Simulation summary

Within transition-state theory on ωB97M-V//r2SCAN+rVV10, HfCl4 adsorbed on a full inhibitor layer of 2,2,6,6-tetramethyl-3,5-heptanedione (enol) (bound by Hthd + OH* → C11H19O2* + H2O; 1.4 per nm²), less one molecule per cell, on amorphous SiO2 with 4.1 OH per nm² (1.45 nm² cell, gas at 10 Pa) (remark: not checked against measurements; one patch of a glass that a learned potential made; the slab has a lower form; with estimated vibrations) is found to have a log10 of the equilibrium fractional coverage by the intact molecule at 250 °C, ignoring reactions of 0.0.

MoCl5 adsorbed on a full inhibitor layer of thiophene (bound by thiophene → C4H4S*; 2.7 per nm²) on bare W(110) surface (10 Pa gas pressure, 1.48 nm² cell) was studied in transition-state theory on rev-vdW-DF2//r2SCAN+rVV10 (remark: not checked against measurements; the adsorbed precursor is ionized, so this holds only at about one per cell; with estimated vibrations), where its log10 of the equilibrium fractional coverage by the intact molecule at 400 °C, ignoring reactions equals -2.7.

Aniline adsorbed on (0001) facet of wurtzite-type ZnO bearing 5.6 bridging hydroxyl (OH) groups per square nanometer (10 Pa gas pressure, 1.08 nm² cell) was studied in transition-state theory on ωB97M-V//r2SCAN+rVV10 (remark: not checked against measurements; includes a rearrangement of the surface; the polar slab has an unscreened field), where its log10 of the equilibrium fractional coverage by the intact molecule at 250 °C, ignoring reactions equals 0.0.

HfCl4 adsorbed on a full inhibitor layer of trimethoxy(phenyl)silane (bound by SiPh(OMe)3 + H* → SiC8H11O2* + CH4O; 2.5 per nm²), less one molecule per cell, on amorphous HfO2 with 6.7 OH per nm² (1.19 nm² cell, gas at 10 Pa) was studied in transition-state theory on optB88-vdW//r2SCAN+rVV10 (remark: not checked against measurements; one patch of a glass that a learned potential made; the reference layer relaxed to a lower form; with estimated vibrations), where its log10 of the equilibrium fractional coverage by the intact molecule at 250 °C, ignoring reactions equals 0.0.